First-principles data

At the DFT-r2SCAN level, RbNbI<sub>2</sub>Cl<sub>4</sub> (P-1, triclinic) (remark: doubtful: the cell and its end members may not have kept one structure) shows an excess enthalpy over a mechanical mixture of R-3 RbNbCl<sub>6</sub> and R-3 RbNbI<sub>6</sub> of 11.58 meV per atom.